- the product complex of the gas-phase reaction Hf(N(CH3)2)3Cp + SiH(NH2)3 → HfH(N(CH3)2)2Cp + Si(NH2)3(N(CH3)2), singlet; second reactant: a molecular model of a hydride on nitride; surface modeled: silicon nitride: ωB97M-V//ωB97X-D3(BJ) (remark: not checked against measurements) enthalpy relative to the separated reactants at 298 K -30.9 kJ mol⁻¹
- product complex of the gas-phase ligand exchange Rh(C2H4)2(acac) + Al(CH3)3 → Rh(C2H4)2(CH3) + Al(acac)(CH3)2, singlet; acac: acetylacetonate: ωB97M-V//ωB97X-D3(BJ) (remark: not checked against measurements) enthalpy relative to the separated reactants at 298 K -144.9 kJ mol⁻¹
- reaction intermediate of ScCl₃ + AlH₃ → ScHCl₂ + AlH₂Cl (ligand exchange, gas phase), singlet, with both the old and the new bonds: r²SCAN-D4//ωB97X-D3(BJ) (remark: not checked against measurements) enthalpy relative to the separated reactants at 298 K -151.5 kJ mol⁻¹
- encounter complex for gas-phase conversion of SnCl₄ and Al(C₂H₅)₃ into Sn(C₂H₅)Cl₃ and Al(C₂H₅)₂Cl by ligand exchange, singlet: r²SCAN-D4//ωB97X-D3(BJ) (remark: not checked against measurements) enthalpy relative to the separated reactants at 298 K -22.8 kJ mol⁻¹